First-principles data

amorphous silicon nitride with excess silicon and 13 at.% incorporated H (SiN:H, simulated as Si<sub>52</sub>N<sub>56</sub>H<sub>16</sub>), reaction Si-N + HCl → Si-Cl + H-N of one molecule with one Si-N bond, reactant complex, 1.75 Å bond chosen as representative, attacked site SiH_1N_3, leaving N bound to 3 Si at 108° and 133° to the reacting bond by r2SCAN+rVV10 (remark: the glass is a bond-switching model) -> distance from the attacked Si to the leaving N 1.75 Å, distance from the attacked Si to the molecule's Cl 3.42 Å, distance from the molecule's Cl to the transferred H 1.29 Å, distance from the leaving N to the transferred H 2.90 Å
amorphous SiOCN (hydrogen content 11 at.%, cell composition Si<sub>40</sub>O<sub>40</sub>N<sub>18</sub>C<sub>10</sub>H<sub>14</sub>), reaction Si-N + HBr → Si-Br + H-N of one molecule with one Si-N bond, at one 1.69 Å bond picked for a low transition state, with the attacked Si bonded to 2 O and 2 N, and the leaving N to 1 H and 2 Si at angles of 117° and 135° to the bond, with the molecule beside it, before it reacts by r2SCAN+rVV10 (remark: the glass is a bond-switching model) -> distance from the attacked Si to the leaving N 1.69 Å, distance from the attacked Si to the molecule's Br 4.04 Å, distance from the molecule's Br to the transferred H 1.44 Å, distance from the leaving N to the transferred H 4.01 Å